Simulation summary

Cd4MgHgSe5Te (Cm) | HSE | enthalpy of formation -0.75 eV/atom
Cs2KCo3Se6 (C2/m), -2.4% biaxial strain in the (100) plane | GGA-PBEsol | lowest zone-center optical phonon frequency (negative if imaginary) 56.19 cm^-1
RhCoP (F-43m) | HSE12s | theoretical band gap 0.00 eV
Ga2AlPN2 (P3m1) | RPA@r2SCAN | enthalpy of formation -0.49 eV/atom
Au2AgGa (I4/mmm) | r2SCAN-L | enthalpy of formation -0.04 eV/atom
Y3Zn2In (P4/mmm) | r2SCAN+SOC | atomic volume 23.9 Å³ per atom
In5NAs3Sb (R3m), at a pressure of 1 GPa | GGA-PBEsol (remark: without LO-TO splitting) | top zone-centre optical mode 500 cm^-1
Cu2HgSnSe3Te (Cm), (010) plane strained biaxially by -1.5%, remaining dimensions unchanged | GGA-PBEsol | lowest zone-center optical phonon frequency (negative if imaginary) 30.93 cm^-1